r²SCAN with semicore states run on amorphous mixed oxide of indium, gallium and zinc in the atomic proportions 3:1:2, In atom (bonded to 5 O at 2.04 to 2.21 Å), defect-free, quenched sample 6 (remark: such values missed their lab check, which had only other elements; a learned potential made the glass) finished: quadrupole coupling C_Q of ¹¹⁵In = -363 MHz
r²SCAN with semicore states run on InGaZnO4 (amorphous), In atom (bonded to 5 O at 2.04 to 2.17 Å), defect-free, quenched sample 1 (remark: such values missed their lab check, which had only other elements; a learned potential made the glass) finished: quadrupole coupling C_Q of ¹¹⁵In = -177 MHz
HSE06 on r²SCAN geometries run on amorphous mixed oxide of indium, gallium and zinc in the atomic proportions 3:2:1, In atom (with a share of the trapped electrons; neighbours O at 2.04, 2.21, 2.39 and 2.39 Å; H at 1.89 Å; nearest metal Ga at 2.68 Å; 1.74 Å from the defect) at an O vacancy holding one H (charge -1; as H on metal; the missing O was bonded to 3 In and 1 Ga; nearest metals Ga at 1.6 Å, In at 1.7 Å, In at 2.3 Å, In at 2.5 Å and Ga at 3.7 Å) (remark: such values missed their lab check, which had only other elements; a learned potential made the glass; it may ionize in a larger cell; metals trap two of the electrons, and in HSE06 such forms are almost never as stable as charge +1; the sign means little, as η is near 1) finished: quadrupole coupling C_Q of ¹¹⁵In = 236 MHz, field-gradient asymmetry η = 0.94
HSE06 on r²SCAN geometries run on amorphous mixed oxide of indium, gallium and zinc in the atomic proportions 10:1:1, In atom (bonded to 6 O at 2.05 to 2.28 Å), defect-free, quenched sample 2 (remark: such values missed their lab check, which had only other elements; a learned potential made the glass) finished: quadrupole coupling C_Q of ¹¹⁵In = -340 MHz
HSE06 on r²SCAN geometries run on amorphous mixed oxide of indium, gallium and zinc in the atomic proportions 2:1:1, In atom (bonded to 5 O; 2.75 Å from the defect) at an O vacancy (charge 0; the missing O was bonded to 3 In and 1 Ga; nearest metals In at 1.5 Å, In at 1.9 Å, Ga at 2.4 Å, In at 2.8 Å and Zn at 3.2 Å) (remark: such values missed their lab check, which had only other elements; a learned potential made the glass; includes a lasting rearrangement of the glass) finished: quadrupole coupling C_Q of ¹¹⁵In = 159 MHz
DFT (r2SCAN) run on amorphous mixed oxide of indium, gallium and zinc in the atomic proportions 5:1:3, In atom (bonded to 5 O; 2.96 Å from the defect) at an O vacancy (charge 0; the missing O was bonded to 1 Ga and 2 Zn; nearest metals Ga at 1.6 Å, Zn at 1.7 Å, Zn at 1.8 Å, In at 3.0 Å and Ga at 3.4 Å) (remark: such values missed their lab check, which had only other elements; a learned potential made the glass) finished: quadrupole coupling C_Q of ¹¹⁵In = 302 MHz, field-gradient asymmetry η = 0.15
DFT (r2SCAN) run on amorphous mixed oxide of indium, gallium and zinc in the atomic proportions 2:2:1, In atom (bonded to 5 O at 2.02 to 2.30 Å), defect-free, quenched sample 3 (remark: such values missed their lab check, which had only other elements; a learned potential made the glass) finished: quadrupole coupling C_Q of ¹¹⁵In = -246 MHz, field-gradient asymmetry η = 0.77
LAK on r²SCAN geometries run on In2O3 (amorphous), In atom (bonded to 6 O; 3.72 Å from the defect) at an O vacancy (charge 0; the missing O was bonded to 4 In; nearest metals In at 1.8 Å, In at 2.0 Å, In at 2.6 Å, In at 3.0 Å and In at 3.7 Å) (remark: such values missed their lab check, which had only other elements; a learned potential made the glass; it may ionize in a larger cell) finished: quadrupole coupling C_Q of ¹¹⁵In = 161 MHz
HSE06 on r²SCAN geometries run on amorphous In-Ga-Zn oxide (In:Ga:Zn = 4:2:3), In atom (bonded to 5 O at 2.05 to 2.22 Å), defect-free, quenched sample 3 (remark: such values missed their lab check, which had only other elements; a learned potential made the glass) finished: quadrupole coupling C_Q of ¹¹⁵In = 216 MHz
LAK on r²SCAN geometries run on amorphous mixed oxide of indium, gallium and zinc in the atomic proportions 1:1:2, In atom (bonded to 6 O at 2.06 to 2.29 Å), defect-free, quenched sample 4 (remark: such values missed their lab check, which had only other elements; a learned potential made the glass) finished: quadrupole coupling C_Q of ¹¹⁵In = 164 MHz
LAK on r²SCAN geometries run on non-crystalline In-Ga oxide of metal composition In:Ga = 1:1, In atom (bonded to 4 O and 1 H; to 5 O without the defect; 1.96 Å from the defect) at an O vacancy holding one H (charge +1; as H on metal; the missing O was bonded to 3 In; nearest metals In at 2.0 Å, In at 2.1 Å, In at 2.5 Å, Ga at 3.2 Å and In at 3.5 Å) (remark: such values missed their lab check, which had only other elements; a learned potential made the glass; the sign means little, as η is near 1) finished: quadrupole coupling C_Q of ¹¹⁵In = 255 MHz
LAK on r²SCAN geometries run on amorphous mixed oxide of indium, gallium and zinc in the atomic proportions 3:1:1, In atom (bonded to 6 O at 2.15 to 2.32 Å), defect-free, quenched sample 3 (remark: such values missed their lab check, which had only other elements; a learned potential made the glass) finished: quadrupole coupling C_Q of ¹¹⁵In = -140 MHz
DFT (r2SCAN) run on non-crystalline In-Ga oxide of metal composition In:Ga = 3:1, In atom (bonded to 5 O at 2.03 to 2.24 Å), defect-free, quenched sample 2 (remark: such values missed their lab check, which had only other elements; a learned potential made the glass) finished: quadrupole coupling C_Q of ¹¹⁵In = 454 MHz, field-gradient asymmetry η = 0.14
LAK on r²SCAN geometries run on amorphous mixed oxide of indium, gallium and zinc in the atomic proportions 5:1:6, In atom (bonded to 6 O; 2.24 Å from the defect) at interstitial H (charge -1; as a hydroxyl; nearest metals In at 2.2 Å, Zn at 2.4 Å, Zn at 2.5 Å, In at 2.5 Å and In at 2.9 Å) (remark: such values missed their lab check, which had only other elements; a learned potential made the glass; metals trap two of the electrons, and in HSE06 such forms are almost never as stable as charge +1; includes a lasting rearrangement of the glass) finished: quadrupole coupling C_Q of ¹¹⁵In = 149 MHz
HSE06 on r²SCAN geometries run on amorphous mixed oxide of indium, gallium and zinc in the atomic proportions 1:3:6, In atom (bonded to 5 O at 2.08 to 2.19 Å), defect-free, quenched sample 2 (remark: such values missed their lab check, which had only other elements; a learned potential made the glass) finished: quadrupole coupling C_Q of ¹¹⁵In = 162 MHz
DFT (r2SCAN) run on amorphous mixed oxide of indium, gallium and zinc in the atomic proportions 1:2:1, In atom (bonded to 6 O at 2.07 to 2.47 Å), defect-free, quenched sample 3 (remark: such values missed their lab check, which had only other elements; a learned potential made the glass; the sign means little, as η is near 1) finished: quadrupole coupling C_Q of ¹¹⁵In = 232 MHz, field-gradient asymmetry η = 0.95